With PBEsol on HSE06 geometries, we obtain for In on Si's site next to In on Si's site in diamond cubic Si (Fd-3m) (charge -1, spin 1/2, about D3d symmetry, nucleus: Si with 4 Si at 2.33 to 2.36 Å, 3.92 Å from the atom with the most spin, mean of 12 alike) a net spin on the atom (in its Voronoi cell) of 0.001 electrons.